We ran LDA on LaY2B6 [#166] (biaxially strained by +3% in the (0001) plane) and found that its density of states within about 0.2 eV of the Fermi energy is 0.405 states/eV per atom.

We ran LDA (VWN) on TaCoNi2 [Amm2] (-1.5% biaxial strain in the (001) plane) and found that its density of states within about 0.2 eV of the Fermi energy is 0.393 states/eV per atom.

When TiAl3N4 [#221] is calculated with LDA (VWN), the density of states within about 0.2 eV of the Fermi energy is 0.171 states/eV per atom.

We ran WC on NbPtPb [#189] and found that its density of states within about 0.2 eV of the Fermi energy is 1.043 states/eV per atom.

We ran HSE06 on TiAg2Al [P4/mmm] and found that its density of states within about 0.2 eV of the Fermi energy is 0.386 states/eV per atom, its modulus of rigidity (Hill average) is 42.27 GPa, its Young's modulus (Voigt–Reuss–Hill average) is 111.8 GPa, its elastic modulus C11 is 167.9 GPa, its elastic modulus C13 is 95.36 GPa and its elastic modulus C33 is 111.3 GPa.

We ran PBEsol on SrLaRu2Pb2 [#99] (remark: doubtful: the average over energy may be far from the value at the Fermi level itself, and can even change the other way) and found that its density of states within about 0.2 eV of the Fermi energy is 0.822 states/eV per atom.

We ran WC on MgScRhPt [#216] and found that its density of states within about 0.2 eV of the Fermi energy is 0.472 states/eV per atom and its average Fermi velocity is 4.107 10⁵ m/s.

As measured, unstrained FeS (hexagonal) has an ordered moment of 4 μB (for Fe, neutron diffraction). When FeS [#187] (using the TiS cell parameters) is calculated with HSE06, the density of states within about 0.2 eV of the Fermi energy is 0.100 states/eV per atom, the spin polarisation in the vicinity of the Fermi level is -64.87 % and the largest local magnetic moment (spin contribution) is 3.633 μ_B.

We ran PBEsol on CrAg3Te4 [#215] (using the CrAg3Se4 cell parameters) and found that its density of states within about 0.2 eV of the Fermi energy is 0.398 states/eV per atom, its spin polarisation in the vicinity of the Fermi level is 76.80 % and its largest local magnetic moment (spin contribution) is 1.853 μ_B.

We ran r²SCAN on Au3Ge [#139] and found that its density of states within about 0.2 eV of the Fermi energy is 0.255 states/eV per atom, its average Fermi velocity is 9.465 10⁵ m/s and its E − E(Pmmn) is 13.81 meV atom⁻¹.

We ran SCAN+rVV10 on Al4MnCu [#123] (using the Ti4MnCu cell parameters) and found that its density of states within about 0.2 eV of the Fermi energy is 0.470 states/eV per atom, its spin polarisation in the vicinity of the Fermi level is -12.27 % and its largest local magnetic moment (spin contribution) is 2.829 μ_B.

When V2Cu5Pd [#115] is calculated with r²SCAN, the density of states within about 0.2 eV of the Fermi energy is 1.009 states/eV per atom.

When Tl5AuO2Se [#123] is calculated with SCAN+rVV10, the density of states within about 0.2 eV of the Fermi energy is 0.214 states/eV per atom.

We ran HSE06 on WC [#194] and found that its density of states within about 0.2 eV of the Fermi energy is 0.216 states/eV per atom and its average Fermi velocity is 5.390 10⁵ m/s.

When Pt2Se3 [#166] is calculated with optB88-vdW, the density of states within about 0.2 eV of the Fermi energy is 0.264 states/eV per atom.

When LaPdAl5 [#123] is calculated with PBEsol+SOC, the density of states within about 0.2 eV of the Fermi energy is 0.405 states/eV per atom.

When BiSbSe3 [C2/m] is calculated with LDA, the density of states within about 0.2 eV of the Fermi energy is 0.097 states/eV per atom, the modulus of rigidity (Hill average) is 19.97 GPa, the Young's modulus (Voigt–Reuss–Hill average) is 52.07 GPa, the ν_VRH is 0.303, the aggregate compressional wave velocity VP is 3.178 km s⁻¹ and the aggregate shear-wave velocity VS is 1.688 km s⁻¹.

When 1T-NbSe2 (ε = +2.4% along [11-20], all other strain components zero) is calculated with r2SCAN+D3(BJ), the density of states within about 0.2 eV of the Fermi energy is 0.635 states/eV per atom, the average Fermi velocity is 4.323 10⁵ m/s, the energy relative to the unstrained structure is 5.191 meV atom⁻¹ and the axial stress under uniaxial loading (tensile positive) is 3.074 GPa.

We ran PBEsol on TiNiAl6 [#12] (at a pressure of 5 GPa) and found that its density of states within about 0.2 eV of the Fermi energy is 0.418 states/eV per atom.

When TiNb2Cu [#99] is calculated with MS-B86bl, the density of states within about 0.2 eV of the Fermi energy is 0.933 states/eV per atom and the average Fermi velocity is 3.461 10⁵ m/s.

We ran HSE06 on Sn3O [#123] (remark: doubtful) and found that its density of states within about 0.2 eV of the Fermi energy is 0.279 states/eV per atom and its average Fermi velocity is 11.83 10⁵ m/s.

We ran LDA on TaLi5Zn4 [#123] (remark: doubtful) and found that its density of states within about 0.2 eV of the Fermi energy is 0.466 states/eV per atom.

We ran LDA on Ti6CoPt [#139] and found that its density of states within about 0.2 eV of the Fermi energy is 1.234 states/eV per atom.

We ran r²SCAN on TiRh3 [Pm-3m] (+3.6% shear strain between [110] and [001]) and found that its density of states within about 0.2 eV of the Fermi energy is 0.872 states/eV per atom, its average Fermi velocity is 4.201 10⁵ m/s, its energy relative to the unstrained structure is 9.989 meV atom⁻¹ and its shear stress τ is 6.412 GPa.